DFT results

At the optB88-vdW level, a neutral missing S atom (v_S) in WSSe (space group P-6m2, #187) (24 atoms per supercell, pure elements as reference) (remark: doubtful: it includes the strain energy of another functional's geometry) shows a formation enthalpy of 3.56 eV.

According to PBE+D3(BJ), the neutral H interstitial (H_i) in ordered Zr0.5Ti0.5S2 (space group P-3m1, #164) (24 atoms per supercell, pure elements as reference) has a formation enthalpy of 0.10 eV.